Calculated properties

Ga6Te2SSe3, sheet
functional: PBEsol+D3
remark: doubtful: it includes the strain energy of another functional's geometry
E_mix (reference: Ga2TeSe and Ga2SSe sheets of the same type): -10.61 meV atom⁻¹